First-principles data

At the LDA level, Si-I shows a bulk elastic modulus of 96 GPa. In the lab, it shows a bulk modulus of 100 GPa (cubic). According to B3LYP, In4(P2S6)3 (P21/c) (remark: it relaxed far from the starting structure) has a theoretical direct band gap of 2.70 eV.